DFT results

MACE-MPA-0 (machine-learned potential) run on AlHfPd2 intermetallic in No. 123 finished: formation energy = -0.8 eV per atom
DFT-LDA run on ZrTi2CuN in P4/mmm finished: density of states within about 0.2 eV of the Fermi level = 0.826 states/eV per atom
DFT (PBEsol) run on AuIn2 intermetallic in No. 140 finished: resistivity times mean free path, ρλ (along c) = 12.36 10⁻¹⁶ Ω m²
DFT (PBEsol) run on Cd2Be3S3Se2 in No. 160 finished: lowest optical phonon at the zone centre (negative if imaginary) = 31.09 cm⁻¹
DFT (PBEsol) run on Ni2PbO4 (nickel lead oxide) in No. 227 (remark: doubtful; without LO-TO splitting) finished: highest zone-center phonon frequency = 590 cm⁻¹
HSE06 hybrid DFT run on ScAuTe2 in R-3m finished: density = 6.267 g/cm³, mean distance to the nearest neighbour = 2.659 Å, lattice constant a = 4.290 Å, lattice constant c = 24.80 Å, mean distance from the Te site to its 4 nearest neighbours = 2.839 Å
PBEsol+DMFT run on Ti2WB2 (titanium tungsten boride) in No. 127 finished: largest lasting moment of a d shell in the paramagnet = 0.065 μB, largest instantaneous moment of a d shell = 1.554 μB, mass enhancement of the quasiparticles = 1.056
MACE-MPA-0 (machine-learned potential) run on Y2LuAlO (yttrium lutetium aluminum oxide) in No. 123, at 5 GPa finished: lowest optical phonon at the zone centre (negative if imaginary) = 92.19 cm⁻¹